Relaxed structures from a DFT study of interstitial H at the P core of the perfect 60° dislocation in InP (F-43m)

They can include metastable forms and reference structures, such as a clean host or a free molecule. Learned potentials proposed many of the starting structures, and made any amorphous part.

The defect in the dipole's cell (HIn288P288), relaxed in r2SCAN:
577
Lattice="19.6787 -20.5315 -0.9592 23.5939 20.5315 0.4259 0 0 16.707" pbc="T T T"
P 23.928 -3.846 -0.056
In 19.056 -2.971 -0.058
In 26.341 -2.99 -0.051
P 16.71 -3.88 0.04
P 21.711 -7.255 0.126
P 29.089 -7.184 0.143
In 24.117 -6.406 0.095
P 31.574 -3.563 0.097
P 21.515 -17.531 0.205
In 23.969 -16.653 0.198
P 24.137 -14.088 0.221
In 26.581 -13.252 0.229
P 26.642 -10.668 0.194
In 21.778 -9.815 0.199
In 29.076 -9.795 0.223
In 16.908 -6.425 0.206
In 31.517 -6.217 0.198
In 16.809 -16.684 0.265
P 16.953 -14.131 0.333
In 19.345 -13.24 0.258
P 19.378 -10.683 0.257
In 14.627 -9.867 0.391
P 14.555 -7.336 0.396
In 12.053 -3.324 0.416
In 34.199 -2.889 0.413
P 12.244 -10.718 0.527
In 9.809 -6.661 0.632
P 42.142 -0.465 0.579
In 37.471 0.437 0.614
P 35.002 -0.412 0.695
P 7.394 -7.35 0.756
P 9.743 -4.165 0.79
P 38.004 2.957 0.767
In 5.36 -2.932 0.923
In 33.448 4.061 0.939
In 35.858 7.296 0.885
P 33.441 6.568 0.999
P 6.063 -0.435 1.125
In 1.317 0.469 1.098
P 31.091 3.179 1.067
In 31.008 10.665 1.1
In 8.559 0.421 1.194
P 9.219 2.916 1.197
In 28.657 7.344 1.173
P 28.611 9.868 1.203
In 11.796 3.674 1.345
P 11.772 6.293 1.278
P 26.308 6.421 1.303
In 14.197 7.231 1.338
P 14.209 9.839 1.266
P 21.488 9.818 1.343
In 16.647 10.683 1.331
In 23.884 10.696 1.306
P 16.726 13.264 1.331
P 23.951 13.253 1.343
In 26.343 14.155 1.293
In 26.447 3.877 1.358
P 19.121 6.398 1.39
In 21.525 7.257 1.373
In 19.172 14.099 1.367
P 19.404 16.66 1.434
P 26.547 16.706 1.388
In 21.859 17.548 1.434
P 16.872 2.969 1.466
P 24.107 2.959 1.473
In 19.282 3.837 1.485
P 14.949 -0.528 1.58
P 22.161 -0.462 1.733
P 29.316 -0.419 1.72
In 17.309 0.426 1.662
In 24.528 0.427 1.718
P 20.279 -3.849 2.048
In 22.663 -2.988 2.008
In 31.422 0.853 2.025
P 27.674 -3.799 2.073
In 15.512 -3.024 2.109
In 30.12 -2.896 2.125
P 25.373 -7.241 2.195
In 20.49 -6.401 2.208
In 27.796 -6.376 2.214
P 17.937 -17.573 2.344
In 20.353 -16.658 2.299
P 20.523 -14.1 2.341
In 22.939 -13.229 2.311
P 22.991 -10.664 2.289
P 30.276 -10.708 2.329
In 25.413 -9.815 2.275
P 18.109 -7.275 2.294
P 32.729 -7.154 2.311
In 15.808 -13.244 2.431
In 18.191 -9.824 2.351
P 15.811 -10.706 2.467
In 13.369 -6.513 2.503
In 35.202 -6.381 2.457
P 13.233 -3.982 2.519
P 35.393 -3.804 2.508
In 11.049 -9.922 2.633
In 37.908 -2.993 2.567
P 11.014 -7.411 2.703
P 38.565 -0.485 2.695
In 41.015 0.43 2.673
In 34.05 0.681 2.824
In 6.281 -6.447 2.866
In 8.77 -3.181 2.926
In 36.951 3.917 2.868
P 6.371 -3.908 2.992
P 34.558 3.163 3.006
P 37.014 6.445 2.959
In 32.258 7.369 3.103
P 2.457 -0.425 3.178
In 4.923 0.471 3.214
P 5.478 3 3.244
In 29.917 4.044 3.168
P 29.868 6.553 3.248
P 32.218 9.882 3.173
P 9.564 -0.744 3.252
In 7.984 3.813 3.282
P 8.103 6.394 3.285
In 27.443 10.724 3.305
In 13.006 10.758 3.341
P 13.153 2.864 3.431
P 15.458 6.383 3.439
In 10.563 7.212 3.356
In 25.115 7.283 3.396
P 17.864 9.819 3.424
P 25.067 9.833 3.387
In 20.284 10.673 3.433
P 27.478 13.263 3.367
In 22.779 14.116 3.439
P 27.644 3.013 3.452
In 15.574 3.803 3.525
P 22.737 6.398 3.464
In 17.882 7.246 3.47
P 20.364 13.237 3.452
P 23.011 16.673 3.514
In 25.428 17.593 3.487
In 13.613 0.3 3.561
P 20.523 2.97 3.592
In 22.903 3.844 3.551
P 18.553 -0.453 3.791
P 25.758 -0.469 3.841
In 20.929 0.43 3.792
In 28.077 0.501 3.771
P 23.928 -3.845 4.121
In 19.057 -2.974 4.118
In 26.342 -2.989 4.126
P 16.711 -3.878 4.223
P 21.711 -7.255 4.303
P 29.088 -7.181 4.321
In 24.118 -6.405 4.272
P 31.574 -3.562 4.274
P 21.515 -17.532 4.381
In 16.809 -16.685 4.442
In 23.969 -16.653 4.375
P 24.136 -14.087 4.398
In 19.346 -13.241 4.436
In 26.58 -13.249 4.41
P 19.38 -10.684 4.435
P 26.641 -10.665 4.372
In 21.779 -9.815 4.377
In 29.075 -9.791 4.404
In 16.911 -6.421 4.384
In 31.517 -6.215 4.376
P 11.446 -0.648 4.412
P 16.953 -14.132 4.508
In 14.627 -9.863 4.567
P 14.558 -7.332 4.578
In 12.061 -3.101 4.625
In 34.199 -2.89 4.59
P 12.245 -10.717 4.706
In 9.823 -6.63 4.811
P 42.143 -0.466 4.752
In 37.472 0.437 4.791
P 7.408 -7.336 4.935
P 35.003 -0.412 4.872
P 38.004 2.957 4.944
P 9.804 -4.139 4.974
In 5.348 -2.932 5.098
In 33.448 4.062 5.116
In 35.859 7.297 5.062
P 31.091 3.179 5.245
P 33.441 6.569 5.176
P 6.049 -0.449 5.3
In 8.575 0.394 5.302
In 1.319 0.468 5.269
In 28.66 7.35 5.35
In 31.015 10.678 5.278
P 9.217 2.903 5.365
P 11.774 6.267 5.449
P 14.208 9.833 5.442
P 28.618 9.874 5.38
In 11.796 3.627 5.489
In 26.449 3.88 5.535
P 26.311 6.425 5.481
In 14.191 7.222 5.511
P 21.486 9.816 5.52
In 16.645 10.68 5.507
In 23.883 10.695 5.483
P 16.725 13.262 5.507
P 23.949 13.251 5.519
In 19.17 14.097 5.543
In 26.341 14.151 5.469
P 16.867 2.965 5.641
P 19.119 6.396 5.567
In 21.523 7.256 5.55
P 19.403 16.659 5.61
P 26.541 16.701 5.563
In 21.858 17.547 5.609
P 14.943 -0.541 5.72
P 24.109 2.961 5.651
In 19.275 3.834 5.661
In 17.287 0.421 5.839
P 22.165 -0.46 5.914
P 29.315 -0.418 5.897
In 24.53 0.429 5.897
P 20.281 -3.848 6.225
In 22.664 -2.988 6.185
In 31.421 0.854 6.202
P 27.673 -3.799 6.251
In 15.507 -3.01 6.297
In 30.119 -2.895 6.302
P 25.372 -7.241 6.373
In 20.49 -6.4 6.385
In 27.795 -6.375 6.393
P 17.938 -17.575 6.52
In 20.354 -16.66 6.475
P 20.523 -14.101 6.519
In 22.939 -13.23 6.488
P 22.99 -10.664 6.467
P 30.277 -10.718 6.503
In 18.192 -9.824 6.527
In 25.412 -9.814 6.454
P 18.111 -7.275 6.472
P 32.729 -7.157 6.488
In 15.809 -13.246 6.606
P 15.813 -10.708 6.641
In 35.201 -6.383 6.633
In 13.362 -6.496 6.674
P 13.229 -3.974 6.68
P 35.393 -3.806 6.685
In 37.907 -2.994 6.743
In 11.049 -9.918 6.811
In 41.017 0.428 6.848
P 11.015 -7.409 6.88
P 38.567 -0.487 6.871
In 6.281 -6.446 7.041
In 34.051 0.681 7.001
In 36.951 3.918 7.045
In 8.767 -3.175 7.086
P 37.014 6.445 7.136
P 6.37 -3.91 7.163
P 34.558 3.163 7.182
In 29.917 4.045 7.345
In 32.258 7.37 7.28
P 32.218 9.883 7.349
P 9.536 -0.736 7.412
P 2.444 -0.428 7.354
In 4.908 0.466 7.379
P 5.476 2.994 7.418
In 7.985 3.801 7.449
P 29.868 6.554 7.424
P 8.104 6.385 7.459
In 10.567 7.197 7.523
In 27.443 10.724 7.481
In 13.005 10.753 7.516
P 27.478 13.262 7.543
P 13.143 2.848 7.595
P 27.644 3.013 7.629
P 15.454 6.375 7.613
P 22.736 6.398 7.641
In 17.876 7.24 7.646
In 25.114 7.283 7.573
P 17.861 9.814 7.6
P 25.066 9.832 7.564
In 20.281 10.67 7.609
P 20.361 13.234 7.628
In 22.776 14.115 7.615
In 13.565 0.272 7.68
In 15.56 3.792 7.697
In 22.9 3.844 7.727
P 23.006 16.671 7.689
In 25.423 17.591 7.661
P 20.52 2.97 7.767
In 28.077 0.501 7.949
P 18.55 -0.454 7.964
P 25.758 -0.469 8.02
In 20.924 0.429 7.969
P 23.927 -3.844 8.3
In 19.057 -2.973 8.295
In 26.341 -2.988 8.304
In 24.117 -6.405 8.45
P 16.715 -3.88 8.4
In 23.97 -16.657 8.549
P 26.642 -10.67 8.549
P 21.711 -7.254 8.481
P 29.089 -7.186 8.497
P 31.574 -3.564 8.451
P 21.514 -17.533 8.558
In 16.81 -16.688 8.618
P 24.137 -14.09 8.575
In 26.582 -13.256 8.584
In 19.346 -13.24 8.613
P 19.379 -10.683 8.613
In 21.778 -9.815 8.554
In 29.076 -9.798 8.578
In 16.91 -6.421 8.56
In 31.516 -6.217 8.552
P 11.406 -0.646 8.59
P 16.955 -14.134 8.683
In 14.627 -9.867 8.738
P 14.559 -7.338 8.74
In 12.056 -3.096 8.78
In 34.199 -2.89 8.767
P 12.244 -10.717 8.883
P 42.139 -0.467 8.931
In 9.82 -6.626 8.984
P 35.004 -0.413 9.048
In 37.474 0.435 8.967
P 7.406 -7.338 9.111
P 9.799 -4.138 9.14
P 38.005 2.956 9.12
In 35.858 7.298 9.239
In 5.342 -2.936 9.266
In 33.448 4.062 9.293
In 8.541 0.386 9.449
In 1.314 0.467 9.447
P 31.092 3.179 9.421
P 33.441 6.569 9.352
P 6.023 -0.451 9.472
P 9.207 2.893 9.539
In 28.659 7.348 9.526
In 31.013 10.677 9.454
In 11.787 3.613 9.65
P 11.773 6.257 9.623
P 14.207 9.829 9.618
P 28.616 9.872 9.557
In 26.338 14.149 9.643
In 26.447 3.879 9.712
P 19.116 6.392 9.742
P 26.309 6.423 9.657
In 14.187 7.216 9.683
In 21.52 7.253 9.726
P 21.484 9.814 9.696
In 16.643 10.677 9.683
In 23.881 10.693 9.658
P 23.946 13.249 9.695
P 16.723 13.259 9.684
In 19.169 14.096 9.72
P 26.535 16.699 9.737
P 16.86 2.96 9.815
P 24.107 2.96 9.828
In 19.268 3.829 9.836
P 19.401 16.657 9.787
In 21.855 17.546 9.785
P 14.926 -0.545 9.881
In 17.27 0.413 10.006
P 22.159 -0.461 10.092
P 29.317 -0.419 10.073
In 24.526 0.428 10.075
P 20.276 -3.847 10.405
P 27.674 -3.8 10.427
In 22.661 -2.987 10.364
In 31.422 0.853 10.378
P 25.372 -7.242 10.549
In 15.508 -3.002 10.468
In 30.119 -2.896 10.478
P 22.99 -10.665 10.643
In 25.412 -9.817 10.629
In 20.489 -6.399 10.563
In 27.796 -6.377 10.568
P 17.937 -17.574 10.698
In 20.354 -16.661 10.652
P 20.523 -14.102 10.695
In 22.939 -13.231 10.663
P 30.277 -10.722 10.68
In 18.19 -9.821 10.705
P 18.108 -7.271 10.651
P 32.729 -7.158 10.664
In 15.81 -13.25 10.781
P 15.815 -10.713 10.812
In 13.364 -6.519 10.838
In 35.201 -6.384 10.81
P 13.237 -4 10.821
P 35.393 -3.806 10.862
In 37.908 -2.995 10.921
In 11.046 -9.918 10.988
P 38.567 -0.486 11.049
In 41.018 0.428 11.028
P 11.009 -7.408 11.058
In 6.274 -6.454 11.215
In 8.747 -3.189 11.245
In 34.051 0.68 11.176
In 36.951 3.916 11.221
P 6.352 -3.919 11.336
P 37.014 6.443 11.311
P 34.558 3.162 11.358
P 2.439 -0.429 11.534
In 29.916 4.043 11.521
In 32.257 7.368 11.456
P 32.216 9.881 11.526
P 9.484 -0.743 11.563
In 4.902 0.466 11.556
P 5.473 2.992 11.596
In 7.983 3.795 11.621
P 8.104 6.379 11.637
P 29.867 6.552 11.601
In 10.568 7.191 11.696
In 25.111 7.28 11.749
P 25.063 9.829 11.74
In 27.44 10.72 11.657
In 13.004 10.752 11.69
P 27.472 13.257 11.719
In 13.564 0.281 11.847
P 13.14 2.849 11.768
P 27.644 3.012 11.805
P 15.452 6.374 11.789
P 22.734 6.395 11.817
In 17.876 7.239 11.821
P 17.86 9.813 11.777
In 20.28 10.669 11.786
P 20.36 13.233 11.805
In 22.774 14.113 11.791
In 25.419 17.589 11.835
P 20.516 2.968 11.943
In 15.559 3.792 11.871
In 22.897 3.841 11.904
P 23.003 16.67 11.866
P 18.536 -0.454 12.138
In 20.914 0.427 12.146
In 28.077 0.5 12.124
P 25.758 -0.47 12.195
P 23.928 -3.846 12.475
In 19.048 -2.972 12.473
In 26.341 -2.99 12.48
In 24.117 -6.406 12.626
P 16.699 -3.867 12.585
P 31.574 -3.564 12.627
P 21.515 -17.533 12.736
In 23.969 -16.655 12.725
P 26.642 -10.67 12.725
In 21.778 -9.815 12.73
P 21.71 -7.254 12.657
P 29.089 -7.186 12.673
In 16.906 -6.412 12.738
In 31.517 -6.218 12.728
P 11.386 -0.682 12.665
In 16.809 -16.685 12.796
P 24.137 -14.089 12.752
In 26.582 -13.256 12.759
In 19.345 -13.241 12.789
P 19.379 -10.684 12.788
In 29.076 -9.797 12.752
P 16.953 -14.131 12.862
In 14.631 -9.881 12.911
P 14.565 -7.354 12.905
In 12.055 -3.144 12.899
In 34.2 -2.89 12.943
P 12.244 -10.721 13.057
P 42.142 -0.466 13.111
In 37.473 0.436 13.144
In 9.816 -6.626 13.164
P 35.003 -0.413 13.225
P 7.403 -7.341 13.286
P 9.784 -4.131 13.313
P 38.004 2.956 13.297
In 5.334 -2.937 13.438
In 35.857 7.294 13.414
In 33.448 4.06 13.469
P 33.44 6.566 13.528
P 6.022 -0.453 13.649
In 8.543 0.382 13.621
In 1.318 0.466 13.63
P 31.091 3.178 13.597
In 31.012 10.674 13.63
P 9.207 2.885 13.719
In 28.658 7.347 13.703
P 28.615 9.871 13.733
In 11.782 3.612 13.818
P 11.774 6.255 13.803
P 26.309 6.422 13.833
P 14.207 9.831 13.794
In 23.88 10.692 13.835
In 26.335 14.148 13.819
In 26.447 3.878 13.888
P 19.115 6.391 13.919
In 14.189 7.22 13.857
In 21.52 7.252 13.902
P 21.483 9.813 13.873
In 16.644 10.679 13.859
P 23.944 13.248 13.871
P 16.724 13.261 13.86
In 19.17 14.097 13.897
P 26.529 16.698 13.913
P 16.857 2.957 13.991
P 24.106 2.959 14.003
In 19.268 3.827 14.012
P 19.403 16.658 13.965
In 21.859 17.547 13.965
P 14.881 -0.521 14.111
P 29.316 -0.42 14.249
In 17.256 0.403 14.181
In 24.527 0.427 14.249
P 22.16 -0.462 14.265
In 22.661 -2.989 14.539
P 20.276 -3.848 14.579
P 27.673 -3.8 14.603
In 31.422 0.852 14.555
P 25.372 -7.242 14.725
In 20.488 -6.4 14.739
In 27.796 -6.377 14.744
In 15.49 -2.994 14.658
In 30.119 -2.897 14.655
In 20.353 -16.659 14.829
In 22.939 -13.23 14.84
P 22.99 -10.665 14.819
In 25.412 -9.816 14.805
P 18.107 -7.274 14.824
P 32.729 -7.157 14.841
P 17.937 -17.573 14.875
P 20.523 -14.1 14.872
P 30.277 -10.717 14.855
In 18.19 -9.823 14.88
H 11.884 -1.339 14.927
In 15.808 -13.245 14.961
P 15.811 -10.707 14.997
In 13.378 -6.55 15.004
In 35.201 -6.382 14.986
P 13.23 -4.036 14.976
P 35.393 -3.805 15.039
In 37.908 -2.994 15.098
In 11.045 -9.926 15.161
P 11.012 -7.416 15.229
P 38.566 -0.486 15.226
In 41.016 0.429 15.205
In 6.269 -6.463 15.391
In 8.726 -3.215 15.427
In 34.05 0.681 15.353
In 36.95 3.917 15.398
P 6.333 -3.925 15.512
P 34.557 3.163 15.536
P 37.014 6.444 15.488
In 32.256 7.365 15.632
P 2.453 -0.426 15.716
In 4.917 0.472 15.737
In 29.916 4.042 15.698
P 32.214 9.877 15.702
P 9.397 -0.737 15.797
P 5.476 2.998 15.774
In 7.984 3.798 15.799
P 8.104 6.381 15.813
P 29.866 6.55 15.778
In 27.438 10.718 15.834
In 10.564 7.199 15.869
In 25.112 7.28 15.926
P 25.062 9.828 15.917
In 13.005 10.754 15.867
P 27.467 13.255 15.896
P 13.144 2.929 15.982
P 27.643 3.011 15.982
P 15.46 6.398 15.968
P 22.734 6.395 15.993
In 17.888 7.251 15.999
P 17.865 9.822 15.954
In 20.285 10.673 15.963
P 20.364 13.237 15.982
In 22.779 14.116 15.969
P 23.011 16.672 16.046
In 25.428 17.592 16.018
P 20.518 2.969 16.119
In 15.596 3.828 16.054
In 22.899 3.842 16.08
P 11.531 -0.948 16.242
In 13.752 0.458 16.179
P 18.543 -0.454 16.309
In 20.92 0.428 16.318
In 28.077 0.5 16.301
P 25.758 -0.47 16.371
